DFT results

We ran r²SCAN on the (201) surface of Hf3N4 (C2/m) (ending in N over Hf) and found that its displacement of surface nitrogen atoms away from the middle of the slab is -0.06 Å.

We ran r2SCAN+rVV10 on the (311) surface plane of vacancy-ordered double perovskite potassium hexabromostannate (Fm-3m, no. 225) (terminated by Br (out of KBr<sub>3</sub>), with KBr<sub>2</sub> (out of KBr<sub>3</sub>) and Sn beneath) and found that its displacement of surface bromine atoms away from the middle of the slab is -0.08 Å.

When the (101) surface plane of BaFMnSb (P4/nmm, no. 129) (Sb-terminated, with MnF beneath) is calculated with r2SCAN+rVV10, the displacement of surface antimony atoms away from the middle of the slab is 0.03 Å.

We ran r²SCAN on the (101) surface plane of CoFeSn<sub>2</sub> (P2/m, no. 10) (terminated by half a plane of Sn, with half a plane of Fe, half a plane of Sn and 2 Sn beneath) and found that its displacement of surface tin atoms away from the middle of the slab is 0.01 Å.

We ran r2SCAN+rVV10 on the (10-14) surface plane of CeRbSe<sub>2</sub> (R-3m, no. 166) (Se-terminated, with RbCe beneath) and found that its displacement of surface selenium atoms away from the middle of the slab is -0.03 Å.

We ran r²SCAN on the (0001) surface plane of Al<sub>7</sub>Au<sub>3</sub>Ca (R-3c, no. 167) (terminated by half a plane of Ca, with 3 Al beneath) and found that its displacement of surface calcium atoms away from the middle of the slab is -0.13 Å.

When the (100) surface plane of Nb<sub>6</sub>SbTe (Pm-3, no. 200) (terminated by half a plane of Nb<sub>2</sub>Te, with Nb beneath) is calculated with r²SCAN, the displacement of surface niobium atoms away from the middle of the slab is -0.29 Å and the displacement of surface tellurium atoms away from the middle of the slab is 0.00 Å.

When the (100) surface plane of MoO<sub>4</sub>Ta (I4<sub>1</sub>md, no. 109) (O-terminated, with TaMoO<sub>2</sub> beneath) is calculated with r2SCAN+U, the displacement of surface oxygen atoms away from the middle of the slab is -0.09 Å.

When the (10-11) surface plane of CsGdS<sub>2</sub> (R-3m, no. 166) (terminated by half a plane of Cs, with S beneath) is calculated with r2SCAN+rVV10, the displacement of surface cesium atoms away from the middle of the slab is 0.37 Å.

When the (010) surface of FeAlO(PO4) (P21/c) (ending in O over AlO2) is calculated with r2SCAN+U, the displacement of surface oxygen atoms away from the middle of the slab is -0.40 Å.

We ran r2SCAN+rVV10 on the (011) surface of UTe4Br5 (P-1) (ending in Br over U) and found that its displacement of surface bromine atoms away from the middle of the slab is -0.05 Å.

When the (10-14) surface of Pb3(AsO4)2 (R-3m) (ending in O over 2 O, As and Pb) is calculated with r²SCAN, the displacement of surface oxygen atoms away from the middle of the slab is -0.62 Å.

We ran r²SCAN on the (101) surface of BaBiO2Cl (Cmcm) (ending in 0.5 Cl (out of BaBiCl) over O, BaBiCl0.5 (out of BaBiCl) and O) and found that its displacement of surface chlorine atoms away from the middle of the slab is -0.39 Å.

We ran r²SCAN on the (010) surface plane of Mg<sub>3</sub>N<sub>4</sub>W (Pmn2<sub>1</sub>, no. 31) (Mg<sub>2</sub>N<sub>2</sub>-terminated, with MgWN beneath) and found that its displacement of surface nitrogen atoms away from the middle of the slab is -0.06 Å and its displacement of surface magnesium atoms away from the middle of the slab is -0.23 Å.

We ran r²SCAN on the (10-10) surface plane of AlCOSc (P6<sub>3</sub>mc, no. 186) (terminated by half a plane of Al<sub>2</sub>O<sub>2</sub>, with ScC beneath) and found that its displacement of surface aluminum atoms away from the middle of the slab is -0.35 Å and its displacement of surface oxygen atoms away from the middle of the slab is -0.09 Å.

We ran r²SCAN on the (001) surface plane of beta-silver selenide (Se-terminated, with Ag beneath) and found that its displacement of surface selenium atoms away from the middle of the slab is 0.34 Å.

When the (010) surface plane of Fe<sub>2</sub>Pt<sub>3</sub> (Fdd2, no. 43) (Pt-terminated, with Fe beneath) is calculated with r²SCAN, the displacement of surface platinum atoms away from the middle of the slab is -0.72 Å.

When the (10-10) surface plane of N<sub>7</sub>ScSi<sub>4</sub>Sr (P6<sub>3</sub>mc, no. 186) (N-terminated, with SrSi (out of SrScSi), 2 N, Sc (out of SrScSi), 2 Si, 2 N and Si<sub>2</sub>N<sub>3</sub> beneath) is calculated with r²SCAN, the displacement of surface nitrogen atoms away from the middle of the slab is -0.05 Å.

We ran r2SCAN+U on the (111) surface of Sr2CrTaO6 (Fm-3m) (ending in half a plane of Cr over SrO3) and found that its displacement of surface chromium atoms away from the middle of the slab is -0.37 Å.

We ran r2SCAN+rVV10 on the (100) surface plane of LaS<sub>6</sub>Sn<sub>3</sub> (P2<sub>1</sub>/m, no. 11) (Sn-terminated, with S beneath) and found that its displacement of surface tin atoms away from the middle of the slab is -0.24 Å.

When the (211) surface plane of rubidium manganese trichloride (Pm-3m, no. 221) (terminated by half a plane of Cl, with RbMnCl beneath) is calculated with r2SCAN+U, the displacement of surface chlorine atoms away from the middle of the slab is 0.50 Å.

When the (10-12) surface of SrCa2O3 (P-3m1) (ending in SrCa2O3 over SrCa2O3) is calculated with r²SCAN, the displacement of surface oxygen atoms away from the middle of the slab is -0.07 Å, the displacement of surface calcium atoms away from the middle of the slab is -0.10 Å and the displacement of surface strontium atoms away from the middle of the slab is 0.10 Å.

When the (10-10) surface plane of CuInNd (P-62m, no. 189) (terminated by half a plane of CuInNd, with In beneath) is calculated with r²SCAN, the displacement of surface copper atoms away from the middle of the slab is -0.30 Å, the displacement of surface indium atoms away from the middle of the slab is 0.05 Å and the displacement of surface neodymium atoms away from the middle of the slab is -0.16 Å.

We ran r²SCAN on the (101) surface plane of AlO<sub>8</sub>RuSr<sub>4</sub> (Cmmm, no. 65) (AlO8RuSr4-terminated, with AlO8RuSr4 beneath) and found that its displacement of surface strontium atoms away from the middle of the slab is -0.12 Å, its displacement of surface aluminum atoms away from the middle of the slab is -0.14 Å and its displacement of surface ruthenium atoms away from the middle of the slab is -0.09 Å.